GGA-PBEsol run on Mg at the Σ5 [001] symmetric tilt grain boundary with (210) boundary plane in fcc Rh, solute coverage of 1.24 nm⁻² (remark: the same calculation in r2SCAN missed its lab check) finished: segregation energy from its most stable site in bulk Rh (negative if bound) (most stable site) = -0.53 eV